Simulation summary

Calculations on tetragonal SnGeAs$_{2}$ (space group I-42d) with HISS (remark: doubtful: it relaxed to a cell whose proportions differ from the given one's by over 8%) yield a DOS near E$_{F}$ (about ±0.2 eV) of 0.096 states/eV per atom. Calculations on cubic Al$_{2}$RhLi (space group Fm-3m) with DFT (LDA) yield a DOS near E$_{F}$ (about ±0.2 eV) of 0.362 states/eV per atom and an average Fermi velocity of 8.266 10⁵ m/s. With DFT-PBEsol, we obtain for NaRhSe2 (space group R-3m) a bulk modulus of 58 GPa. With PBEsol+D3(BJ), we obtain for tetragonal AgSrSi$_{3}$ (space group I4mm) a volume per atom of 18 Å³/atom. Calculations on tetragonal Ni$_{2}$NbTa (space group P4/mmm) with rSCAN yield a volume per atom of 14 Å³/atom. Calculations on rhombohedral Zn$_{2}$Cd$_{2}$S$_{3}$Te (space group R3m) with Stillinger-Weber (force field) yield a wavenumber of the lowest-lying optical phonon at the Brillouin zone centre (negative if imaginary) of 48.90 cm⁻¹. Calculations on monoclinic CsHSe (space group P2$_{1}$/m) with DFT-PBEsol yield a wavenumber of the lowest-lying optical phonon at the Brillouin zone centre (negative if imaginary) of 15.94 cm⁻¹, an average ε$_{∞}$ of 3.207 and a polarization-averaged long-wavelength refractive index of 1.791. With DFT-r2SCAN, we obtain for PbGe8Si3 (space group P3m1) (+2.25% shear strain between [1-100] and [11-20]) a mean distance to the closest neighbouring atom of 2.441 Å, a shortest bond length from Si to its first coordination sphere of 2.395 Å and a distance from Si to its farthest first-shell neighbor of 2.575 Å.